Calculated properties

Crystal; Case; Functional; Remark; Result
α-cristobalite SiO2(101) with 4.9 single Si-OH groups per nm²; "reaction O-Hf(OEt)3* → O-Hf(OH)(OEt)2* + CH2=CH2 (alkene elimination; following O-H* + Hf(OEt)4 → O-Hf(OEt)3* + EtOH; the grafted Hf is bonded to one O and one OH of the surface), periodic surface cell, 1.63 nm²"; rev-vdW-DF2//r2SCAN+rVV10; not checked against measurements; "activation energy from an intermediate 2.05 eV; reverse reaction barrier relative to the adsorbed product state 1.03 eV"
amorphous Si3N4 film surface with NH2 and NH site densities of 4.3 and 4.3 nm⁻², respectively; reaction N-H* + BuCHCH2 → N-(BuCHCH2·H)* (BuCHCH2 = 1-hexene), simulation cell cross-section 1.16 nm²; optB88-vdW//r2SCAN+rVV10; "r2SCAN+rVV10 missed its lab check on barriers; its edge-sharing tetrahedra may be unusually reactive; one patch of a glass that a learned potential made; the slab has a lower form"; "activation energy E_a referenced to the adsorbed state 2.07 eV; ΔE‡ relative to the separated reactants 1.26 eV"
(110)-oriented silicon terminated with one hydrogen per topmost surface atom; reaction Si-H* + SiHCl3 → Si-SiHCl2* + HCl, simulation cell cross-section 1.25 nm²; optB88-vdW//r2SCAN+rVV10; r2SCAN+rVV10 missed its lab check on barriers; "activation energy E_a referenced to the adsorbed state 2.46 eV; ΔE‡ relative to the separated reactants 2.04 eV"
a-Al2O3 with F at an areal density of 7.2 × 10¹⁴ cm⁻²; etch step *AlF + HCl(g) → *AlF-Cl + H (on 1 O) (HCl splitting its H-Cl bond), at a site with one Al that starts bonded to F at 1.78, O at 1.80, O at 1.88, O at 1.88 and O at 1.88 Å, 1.11 nm² cell; r2SCAN+rVV10; "not checked against measurements; a lower path may exist; a surface atom is also pulled from its site; one patch of a glass that a learned potential made; one site of one small amorphous model; the surface is metastable, as it has a lower form"; "forward barrier from the adsorbed state 0.40 eV; saddle-point energy relative to the separated-reactant asymptote -0.28 eV; reverse activation energy 0.87 eV"